Simulation summary

r2SCAN predicts that intermetallic CoCuSn4 (space group C2/c) has an absolute value of the spin moment μ_S at the Co site (SOC included) of 0.61 μ_B.

r2SCAN+rVV10 predicts that calcium gadolinium copper telluride (CaGdCuTe3) (space group Cmcm) has an absolute value of the spin moment μ_S at the Gd site (SOC included) of 7.00 μ_B.

r2SCAN gives intermetallic TaFe4Ir (space group F-43m) an absolute value of the spin moment μ_S at the Ta site (SOC included) of 0.50 μ_B, an absolute value of the spin moment μ_S at the Fe site (SOC included) of 2.61 μ_B, an absolute value of the spin moment μ_S at the Ir site (SOC included) of 0.62 μ_B and a net spin moment with SOC of 9.97 μB per formula unit.

r2SCAN+rVV10 predicts that Gd2AsIBr (space group P3m1) has an absolute value of the spin moment μ_S at the Gd site (SOC included) of 7.02 μ_B.

r2SCAN+U predicts that RbPuF6 (space group R-3) has an absolute value of the spin moment μ_S at the Pu site (SOC included) of 2.52 μ_B and a net spin moment with SOC of 2.85 μB per formula unit.

r2SCAN+U gives Pu2NCl3 (space group Iba2) an absolute value of the spin moment μ_S at the Pu site (SOC included) of 4.14 μ_B and an absolute value of the spin moment μ_S at the N site (SOC included) of 0.11 μ_B.

r2SCAN predicts that Ni2PdPt8 (space group C2/m) has an absolute value of the spin moment μ_S at the Ni site (SOC included) of 1.08 μ_B, an absolute value of the spin moment μ_S at the Pd site (SOC included) of 0.15 μ_B and a net spin moment with SOC of 4.01 μB per formula unit.

r2SCAN+rVV10 gives potassium actinium protactinium sulfide (K4Ac3PaS8) (space group R-3m) an absolute value of the spin moment μ_S at the Pa site (SOC included) of 1.16 μ_B.

r2SCAN gives ZrTaCr (space group Imma) an absolute value of the spin moment μ_S at the Cr site (SOC included) of 2.39 μ_B.

r2SCAN predicts that ordered Hf0.5Ti0.5In (space group P4/mmm) has an absolute value of the spin moment μ_S at the Ti site (SOC included) of 0.97 μ_B.

r2SCAN+rVV10 predicts that potassium manganese chromium telluride (K2MnCr2Te6) (space group C2/m) has an absolute value of the spin moment μ_S at the Mn site (SOC included) of 3.70 μ_B, an absolute value of the spin moment μ_S at the Cr site (SOC included) of 3.16 μ_B, an absolute value of the spin moment μ_S at the Te site (SOC included) of 0.15 μ_B and a net spin moment with SOC of 9.12 μB per formula unit.

r2SCAN gives hafnium iron silicide (Hf2FeSi2) (space group C2/m) an absolute value of the spin moment μ_S at the Fe site (SOC included) of 1.51 μ_B.

r2SCAN+U predicts that lithium gallium uranium bromide (LiGaUBr6) (space group P-31c) has an absolute value of the spin moment μ_S at the U site (SOC included) of 1.83 μ_B and a net spin moment with SOC of 1.90 μB per formula unit.

r2SCAN+rVV10 predicts that barium copper protactinium selenide (Ba2Cu2PaSe5) (space group C2/m) has an absolute value of the spin moment μ_S at the Pa site (SOC included) of 0.87 μ_B.

r2SCAN predicts that CsCl-type LaHg has an absolute value of the spin moment μ_S at the La site (SOC included) of 0.16 μ_B and a net spin moment with SOC of 0.31 μB per formula unit.

r2SCAN gives CNTS (space group C2) an absolute value of the spin moment μ_S at the Ni site (SOC included) of 1.21 μ_B.

r2SCAN gives Pd6PtAu (space group P4/mmm) an absolute value of the spin moment μ_S at the Pd site (SOC included) of 0.28 μ_B, an absolute value of the spin moment μ_S at the Pt site (SOC included) of 0.38 μ_B and a net spin moment with SOC of 2.02 μB per formula unit.

r2SCAN+rVV10 gives Yb2(C3H2O6)3·6H2O (space group R32) an absolute value of the spin moment μ_S at the Yb site (SOC included) of 0.88 μ_B and a net spin moment with SOC of 1.83 μB per formula unit.

r2SCAN+rVV10 gives FeAuSb6 (space group C2/m) an absolute value of the spin moment μ_S at the Fe site (SOC included) of 0.74 μ_B and a net spin moment with SOC of 0.71 μB per formula unit.

r2SCAN+rVV10 predicts that osmium(VII) fluoride (space group P-1) has an absolute value of the spin moment μ_S at the Os site (SOC included) of 0.39 μ_B.

r2SCAN+U+rVV10 gives MnB2I8 (space group C2/m) an absolute value of the spin moment μ_S at the Mn site (SOC included) of 4.58 μ_B.

r2SCAN+U predicts that barium neptunium chloride (BaNpCl6) (space group R-3) has an absolute value of the spin moment μ_S at the Np site (SOC included) of 2.73 μ_B and a net spin moment with SOC of 2.87 μB per formula unit.

r2SCAN predicts that Hf4CoGe (space group I422) has an absolute value of the spin moment μ_S at the Co site (SOC included) of 1.26 μ_B.

r2SCAN gives Li4RuSbO6 (space group C2) an absolute value of the spin moment μ_S at the Ru site (SOC included) of 0.61 μ_B.

r2SCAN+U gives Pu2BrCl5 (space group Pm) an absolute value of the spin moment μ_S at the Pu site (SOC included) of 4.63 μ_B and a net spin moment with SOC of 9.68 μB per formula unit.

r2SCAN+U+rVV10 gives sodium lead manganese bromide (NaPbMnBr5) (space group C2/c) an absolute value of the spin moment μ_S at the Mn site (SOC included) of 4.42 μ_B.

r2SCAN gives intermetallic TiTa2Mo (space group P4/mmm) an absolute value of the spin moment μ_S at the Ti site (SOC included) of 0.52 μ_B.

r2SCAN+rVV10 gives KPuH2Br8 (space group P-1) an absolute value of the spin moment μ_S at the Pu site (SOC included) of 3.24 μ_B.

r2SCAN gives intermetallic MnAu6Zn2 (space group C2/c) an absolute value of the spin moment μ_S at the Mn site (SOC included) of 4.25 μ_B.

r2SCAN+rVV10 gives K3NpBr6 (space group P21/c) an absolute value of the spin moment μ_S at the Np site (SOC included) of 3.63 μ_B and a net spin moment with SOC of 3.88 μB per formula unit.

r2SCAN+rVV10 gives calcium lanthanum telluride (CaLaTe2) (space group P63/mmc) an absolute value of the spin moment μ_S at the La site (SOC included) of 0.31 μ_B.

r2SCAN+U predicts that Ba2Cu2CmNbO8 (space group P4/mmm) has an absolute value of the spin moment μ_S at the Cu site (SOC included) of 0.59 μ_B and a magnitude of the Cm spin magnetic moment with spin-orbit coupling of 6.33 μ_B.